Calculated properties

Crystal  Case  Functional  Remark  Result
SiH(CH3)2(ads) → SiHCH3(ads) + CH3(ads) on Mo(110)  -  rev-vdW-DF2  not checked against measurements  ΔE_rxn (species adsorbed separately) -0.63 eV
decomposition of surface-bound CNC(CH3)NC to surface-bound CNC(CH2)NC and hydrogen adatom on Ru(0001)  -  r2SCAN+rVV10//rev-vdW-DF2  not checked against measurements  ΔE_rxn (species adsorbed separately) -0.16 eV
SiO2 (amorphous, F coverage 4.1 nm⁻²)  etch step (*O)SiF3 + HF(g) + NH3(g) → *OH + NH3(g) + SiF4(g) (HF breaking the last Si-O back bond, with NH3 as the proton's relay; once the site has reacted with 1 HF), Si site, reactant r(Si-F) = 1.56, 1.57, 1.57 Å and r(Si-O) = 1.61 Å, rupture of the 1.61 Å bond, A_cell = 1.45 nm²  HSE06-D3(BJ)//r2SCAN+rVV10  not checked against measurements; one patch of a glass that a learned potential made; one site of one small amorphous model; the surface is metastable, as it has a lower form  ΔE_rxn with reactants and products at infinite separation -0.18 eV; E(separated products) − E(separated reactants) at the best site found -0.23 eV; reaction energy from separated reactants to adsorbed products -1.27 eV; combined desorption energy of the two volatile products 1.09 eV